We ran r2SCAN on a neutral iron-site vacancy (VFe) in FeGa5 in I4/mcm, no. 140 (μ_Fe at the Fe-rich limit) and found that its formation energy before relaxation is 1.20 eV and its change in total magnetization is -2.3 μ_B. When Pt3Se4 in R-3m, no. 166 is calculated with r²SCAN+rVV10, the bandgap calculated with spin–orbit coupling (SOC) is 0.00 eV. We ran HSE06 on S on Sb's site in CdAlSbS in R3m and found that its (1+/0) donor level above the valence band is 1.02 eV and its donor ionization energy (1+/0) is 0.02 eV. When the (100) surface plane of Mn5Co6Ga in Cmmm, no. 65 (outermost layer Mn5Co6Ga, subsurface Mn5Co6Ga) is calculated with r2SCAN, the WF is 4.46 eV. We ran r²SCAN with HSE06 band edges on a substitutional chlorine impurity at the oxygen site (ClO) in ordered Hf0.25Ti0.75O2 in P-1, no. 2 (Wyckoff site 2i, x = 0.42, y = 0.63, z = 0.65) (remark: further charges may be stable) and found that its (1+/0) donor level above the valence band is 3.52 eV and its donor ionization energy (1+/0) is 0.54 eV. When the boron–hydrogen complex (B_Al–H_i) in wurtzite aluminum nitride is calculated with HSE06, the binding energy of the complex (Fermi energy at the valence band edge, energy released on pairing) is 0.98 eV, the binding energy of the complex (Fermi energy at mid-gap, energy released on pairing) is 1.52 eV, the binding energy of the complex (Fermi energy at the conduction band edge, energy released on pairing) is 0.12 eV and the binding energy of the complex (neutral pair from neutral constituents, energy released on pairing) is 1.24 eV. When the (102) surface plane of Cu2InAlS4 in I-42m, no. 121 (outermost layer S, subsurface Cu2InAlS2, from the bulk band edges) is calculated with HSE06, the E_vac − E_VBM is 6.05 eV. We ran r²SCAN+rVV10 on the (130) surface plane of SrLaCuSe3 in Cmcm, no. 63 (outermost layer Cu, subsurface SrSe) and found that its surface formation energy is 0.60 J m-2. We ran r²SCAN with HSE06 band edges on a substitutional antimony impurity at the tellurium site (SbTe) in sodium ditellurite (Na2Te2O5) in C2/c, no. 15 (at (0.19, 0.41, 0.45), Wyckoff 8f) and found that its acceptor ionization energy (0/1-) is 1.47 eV and its (0/1-) acceptor level below the conduction band is 2.62 eV. We ran r²SCAN+rVV10 with HSE06 band edges on a substitutional fluorine impurity at the tellurium site (FTe) in Cu2HgSiTe3Se in Cm, no. 8 (2a (0.64, 0, 0.21), allowed μ_i giving the lowest defect ΔH_f) (remark: further charges may be stable) and found that its formation energy in the +1 charge state with the Fermi level at the valence band maximum is 1.15 eV and its formation energy in the -1 charge state with the Fermi level at the valence band maximum is 2.04 eV. When interstitial O in SrMgB2O5 in P21/c is calculated with r²SCAN with HSE06 band edges (remark: further charges may be stable), the acceptor ionization energy (0/1-) is 2.42 eV, the (0/1-) acceptor level below the conduction band is 4.20 eV, the (1-/2-) double acceptor level above the valence band is 2.70 eV and the (1-/2-) double acceptor level below the conduction band is 3.93 eV. When a substitutional fluorine impurity at the tellurium site (FTe) in Cu2MgSiTe4 in I-42m, no. 121 (Δμ at the growth limit of lowest defect ΔH_f) is calculated with r²SCAN+rVV10 with HSE06 band edges, the E_form (E_F at midgap) is 2.75 eV. We ran PBE0 on the sulfur–oxygen complex (S_O–O_i) in monoclinic hafnium oxide and found that its binding energy of the complex (S_O^{0} + O_i^{2-} → (S_O-O_i)^{2-}, energy released on pairing) is 0.57 eV. When the (001) surface plane of SrSn4 in Cmcm, no. 63 (outermost layer a half layer of Sn, subsurface Sn and SrSn) is calculated with r2SCAN, the WF is 3.92 eV. We ran r²SCAN with HSE06 band edges on a substitutional lanthanum impurity at the mercury site (LaHg) in Ag2HgGeS4 in Pc, no. 7 and found that its (1+/0) donor level above the valence band is 1.52 eV and its donor ionization energy (1+/0) is 0.01 eV. We ran HSE06 on the (01-12) surface of rhombohedral FeF3 in R-3c (ending in half a plane of F over F and Fe, from the bulk band edges) and found that its electron affinity is 6.34 eV. When the (001) surface plane of HoCo2In in Pmma, no. 51 (outermost layer In, subsurface Ho) is calculated with r2SCAN (remark: 4f moments left out), the local moment on the cobalt atoms nearest the surface is 1.76 μ_B. We ran r²SCAN with HSE06 band edges on a silver-on-mercury antisite (AgHg) in AgHg2GaS4 in I-42m, no. 121 (Δμ at the growth limit of lowest defect ΔH_f) and found that its formation energy in the -1 charge state with the Fermi level at the valence band maximum is 0.98 eV. We ran r2SCAN on a neutral silicon-site vacancy (VSi) in Co2AlSi2 in P-3m1, no. 164 (μ_Si at the Si-rich limit) (remark: ends as Co on Si's site beside a vacancy of Co) and found that its formation energy E_f is 2.41 eV. When B on Si's site next to B on Si's site in HfSiO4 in I41/amd is calculated with HSE06, the binding energy of the complex (B_Si^{1-} + B_Si^{1-} → (B_Si-B_Si)^{2-}, energy released on pairing) is -0.15 eV. When VSe2 in R-3m is calculated with r²SCAN+rVV10, the monolayer total magnetic moment is 1.06 μB per formula unit, the out-of-plane distance between a layer's outermost nuclei is 3.07 Å, the strain ε of the layer when freed from the bulk is 0.0 %, the repeat distance per layer in the bulk is 6.30 Å and the minimum interlayer atom–atom distance is 3.77 Å. We ran r²SCAN with HSE06 band edges on a cadmium-site vacancy (VCd) in cadmium germanium nitride (CdGeN2) in I-42d, no. 122 and found that its (1-/2-) double acceptor level above the valence band is 1.21 eV and its (1-/2-) double acceptor level below the conduction band is 0.81 eV. When N on O's site next to N on O's site in cubic Y2O3 in Ia-3 is calculated with HSE06 (remark: N_O–N_O(+4) may not be converged; the host may rearrange around N_O–N_O(+4)), the (4+/3+) transition level above the valence band is 0.78 eV and the (4+/3+) transition level below the conduction band is 4.88 eV. We ran r²SCAN+U on a neutral gadolinium-site vacancy (VGd) in perovskite GdTiO3 (μ_Gd at the Gd-rich limit) and found that its formation energy E_f is 4.07 eV.